In2Si2O7 (space group C2/m) was studied in r²SCAN, where its bulk modulus equals 171 GPa. intermetallic Sc2PdCu2 (space group I4/mmm, no. 139) was studied in PET-OMat-S (machine-learned potential), where its bulk modulus equals 104 GPa. Within GFN1-xTB (tight binding), the indium aluminum gallium phosphide In3Al2GaP6 (space group Cm, no. 8) is found to have a bulk modulus of 71 GPa. Within PBEsol, the rubidium mercury bromide RbHgBr3 (space group C2/m, no. 12) is found to have a bulk modulus of 10 GPa. Within HSE06, Mg4TeS3 (space group Cm, no. 8) is found to have a bulk modulus of 52 GPa. Within MACE-MPA-0 (machine-learned potential), intermetallic RhCo3 (space group R-3m, no. 166) is found to have a bulk modulus of 207 GPa. Within PBEsol, AlSr2GeAs (space group P2_1/m, no. 11) is found to have a bulk modulus of 32 GPa. the cesium silver cadmium telluride CsAgCdTe2 (space group I-4m2, no. 119) was studied in PET-OMAD-S (machine-learned potential), where its bulk modulus equals 22 GPa. Within MACE-MPA-0 (machine-learned potential), the barium calcium silver sulfide Ba2CaAg2S4 (space group C2/m, no. 12) is found to have a bulk modulus of 45 GPa. the scandium titanium boride Sc2TiB6 (space group P6/mmm, no. 191) was studied in PBEsol, where its bulk modulus equals 220 GPa. Within MACE-MPA-0 (machine-learned potential), intermetallic Zr2TiPt2Ni (space group P2_1/m, no. 11) is found to have a bulk modulus of 142 GPa. Al3Cu2CoZrLi2 (space group Amm2, no. 38) was studied in PET-OMat-S (machine-learned potential), where its bulk modulus equals 83 GPa.